Q: What does rev-vdW-DF2 give for PtTa2S4Se2 (space group C2/m) (at p = 1.5 GPa)?
A: The density of states within about 0.2 eV of the Fermi level is 0.156 states/eV per atom.

Q: What does r²SCAN+SOC give for BaLa2Ir (space group R-3m) (+1% (0001) biaxial strain, out-of-plane dimension fixed)?
A: The density of states within about 0.2 eV of the Fermi level is 0.889 states/eV per atom, the mean Fermi velocity is 2.911 10⁵ m/s, the energy relative to the unstrained cell is 1.623 meV/atom and the mean in-plane stress, positive in tension is 0.649 GPa.

Task: estimate the MS1 result for PtAu2Ag4 (space group Cmmm).
Answer: density of states within about 0.2 eV of the Fermi level 0.302 states/eV per atom

Task: estimate the MS-B86bl result for TiTa2Al2 (space group P4/mbm).
Answer: density of states within about 0.2 eV of the Fermi level 0.628 states/eV per atom

Task: estimate the optPBE-vdW result for RuCo3Al4 (space group P4/mmm).
Answer: density of states within about 0.2 eV of the Fermi level 0.314 states/eV per atom

Task: estimate the HISS result for Hf2FeCu (space group P4/mmm).
Answer: density of states within about 0.2 eV of the Fermi level 0.448 states/eV per atom, mean Fermi velocity 4.068 10⁵ m/s, shear modulus (Hill average) 94.58 GPa, Young's modulus (Hill average) 236.3 GPa, elastic constant C11 280.6 GPa and elastic constant C12 75.32 GPa

Task: estimate the PBEsol result for Fe6SnSi (space group P4/mmm) (ferromagnetic (100) sheets with alternating magnetization).
Answer: density of states within about 0.2 eV of the Fermi level 1.054 states/eV per atom, spin polarisation near the Fermi level -6.89 %, largest spin moment on one atom 2.667 μB and energy relative to the ferromagnetic start 91.68 meV per Fe atom

Q: What does PBEsol give for Cu3SbTe4 (space group P-43m)?
A: The density of states within about 0.2 eV of the Fermi level is 0.417 states/eV per atom.

Q: What does rev-vdW-DF2 give for La2Sc2HfZrPt4 (space group C222)?
A: The density of states within about 0.2 eV of the Fermi level is 0.839 states/eV per atom.

Q: What does SCAN give for PtGeO2 (space group P4/nmm)?
A: The density of states within about 0.2 eV of the Fermi level is 0.582 states/eV per atom.

Task: estimate the r²SCAN result for Cu3Al (space group P63/mmc) (-1.5% biaxial strain in the (10-10) plane).
Answer: density of states within about 0.2 eV of the Fermi level 0.294 states/eV per atom, energy relative to the unstrained cell 4.142 meV/atom and mean in-plane stress, positive in tension -3.842 GPa

Task: estimate the r²SCAN result for Ba6IrO (space group P-31m).
Answer: density of states within about 0.2 eV of the Fermi level 0.814 states/eV per atom, shear modulus (Hill average) 4.49 GPa, Young's modulus (Hill average) 12.02 GPa, elastic constant C11 19.89 GPa, elastic constant C12 6.23 GPa and elastic constant C13 4.88 GPa

Task: estimate the r²SCAN result for CoMn7 (space group Fm-3m) (remark: not the ground state; doubtful).
Answer: density of states within about 0.2 eV of the Fermi level 1.313 states/eV per atom, shear modulus (Hill average) 143.1 GPa, Young's modulus (Hill average) 371.8 GPa, elastic constant C11 415.1 GPa, elastic constant C12 255.5 GPa and elastic constant C44 211.4 GPa

Task: estimate the r²SCAN result for PtPd2Cu6 (space group C2/m).
Answer: density of states within about 0.2 eV of the Fermi level 0.305 states/eV per atom

Task: estimate the PBEsol result for FeGe2 (space group I4/mcm).
Answer: density of states within about 0.2 eV of the Fermi level 0.502 states/eV per atom, spin polarisation near the Fermi level -26.75 %, largest spin moment on one atom 1.163 μB, magnetocrystalline anisotropy (positive for an easy axis) -0.142 meV/atom, magnetocrystalline anisotropy per volume (positive for an easy axis) -1.653 MJ/m³ and orbital moment of the most magnetic element 0.022 μB
Measurements on it find an ordered moment of 1 μB (for Fe, 4.2 K, approximate).

Q: What does r²SCAN give for CuSb (space group P21/m) (at 2 GPa)?
A: The density of states within about 0.2 eV of the Fermi level is 0.387 states/eV per atom and the mean Fermi velocity is 10.04 10⁵ m/s.